Simulation summary

half-Heusler BiCuMg by SevenNet-0 (machine-learned potential) -> longitudinal speed of sound in a polycrystal 3.301 km/s, transverse speed of sound in a polycrystal 1.485 km/s, elastic Debye temperature 176.8 K
MgO3Zn2 in P3m1, pressure: 2 GPa by DFT-PBE -> lattice constant a 3.254 Å, lattice constant c 7.928 Å, density 4.639 g/cm³, mean distance to the nearest neighbour 1.985 Å
RbPb2AsBr2 in P-6m2 by DFT-PBEsol -> formation energy -0.85 eV/atom
B2 NiAl in Pm-3m, +1% uniaxial strain along [111] by DFT-PBE -> density of states within about 0.2 eV of the Fermi level 0.426 states/eV per atom, mean Fermi velocity 7.242 10⁵ m/s, energy relative to the unstrained cell 0.999 meV/atom, uniaxial stress, positive in tension 2.730 GPa